Calculated properties

Q: What does DFT (r2SCAN) give for Ta4CuIrAl4 (Amm2)?
A: The volume is 16 A^3/atom.

Task: estimate the optB86b-vdW result for PbGeTe3 (P-31m).
Answer: volume 32 A^3/atom